DFT results

Formula, Functional, Energy difference for the hop (final minus initial) [eV], E_mig [eV]
"Si⁰→Si¹⁺→O migration step of carbon at the (111)-oriented Si/SiO2 interface (structural model A, entry no. 40, Si–Si = 2.33 Å, Si–O–Si = 140°)", PET-MAD (a learned potential), 2.12, 2.38
"S jump along Si(1+)-Si(1+)-O at the SiO2/Si(110) interface (model D, entry 17: 2.40 Å Si-Si bond, 128° Si-O-Si angle)", PET-MAD (a learned potential), 1.91, 3.52
"interfacial Bi in -0.5%-strained Si(001)/SiO2 (hop path Si⁰→Si³⁺→O, model A, entry #1: r(Si–Si) = 2.39 Å, θ(Si–O–Si) = 118°)", PET-MAD (a learned potential), -0.112, 0.534
"O hopping along Si⁰-Si²⁺-O at a Si(001)/SiO2 interface, model B (entry 30: Si-Si 2.37 Å, Si-O-Si 143°)", "HSE06 (CP2K, on relaxed structures)", 5.65, 6.04
"B hopping along Si³⁺-O-Si³⁺ at a thick rough Si(001)/SiO2 interface, model C (across 24: Si-O-Si 147°) with charge +1", PET-MAD (a learned potential), 0.693, 2.77
C diffusion via CH2–Si⁴⁺–CH2 (CH2 on O sites) around site 25 in Si(110)/SiO2 interface model D (∠Si–O–Si = 141° and 127°) at a strain of +2.0%, PET-MAD (a learned potential), 3.53, 3.89
O–Si(IV)–O jump of nitrogen around site 140 in model B of amorphous SiO2 (∠Si–O–Si = 164° and 145°), PET-MAD (a learned potential), -0.447, 2.57
"P hopping along Si⁰-Si³⁺-NH(for O) at a Si(110)/SiO2 interface, model A (entry 43: Si-Si 2.37 Å, Si-O-Si 145°) at +1.5% strain with charge +1", DFT-HSE06, 1.61, 1.61